Simulation summary

Formula	Case	Functional	Remark	Result
amorphous mixed oxide of indium, gallium and zinc in the atomic proportions 2:3:1	O atom (bonded to 2 In and 1 Ga; 2.44 Å from the defect) at interstitial H (charge +1; as a hydroxyl; nearest metals Ga at 2.4 Å, Ga at 2.5 Å, Ga at 3.2 Å, Ga at 3.2 Å and In at 3.5 Å)	HSE06 on r²SCAN geometries	such values missed their lab check; a learned potential made the glass; includes a lasting rearrangement of the glass	quadrupole coupling C_Q of ¹⁷O 6.84 MHz
amorphous Ga-Zn oxide (Ga:Zn = 5:1)	O atom (bonded to 2 Ga and 1 Zn; 2.94 Å from the defect) at an O vacancy holding one H (charge +1; as H on metal; the missing O was bonded to 3 Ga; nearest metals Ga at 1.8 Å, Ga at 2.1 Å, Ga at 2.9 Å, Ga at 3.1 Å and Ga at 3.7 Å)	LAK on r²SCAN geometries	such values missed their lab check; a learned potential made the glass; includes a lasting rearrangement of the glass	quadrupole coupling C_Q of ¹⁷O 5.21 MHz
gallium zinc oxide (amorphous, 2 Ga per 1 Zn)	O atom (bonded to 3 Ga; 3.50 Å from the defect) at an O vacancy (charge 0; the missing O was bonded to 2 Ga and 1 Zn; nearest metals Ga at 1.4 Å, Ga at 1.6 Å, Zn at 2.4 Å, Ga at 3.1 Å and Ga at 3.3 Å)	HSE06 on r²SCAN geometries	such values missed their lab check; a learned potential made the glass	quadrupole coupling C_Q of ¹⁷O 5.46 MHz
amorphous In-Ga oxide (In:Ga = 2:1)	O atom (bonded to 2 In and 1 Ga; to 3 In and 1 Ga without the defect; 3.40 Å from the defect) at an O vacancy (charge 0; the missing O was bonded to 4 In; nearest metals In at 1.6 Å, In at 2.2 Å, In at 2.2 Å, In at 2.6 Å and In at 3.6 Å)	r²SCAN	such values missed their lab check; a learned potential made the glass	quadrupole coupling C_Q of ¹⁷O 3.87 MHz; field-gradient asymmetry η 0.35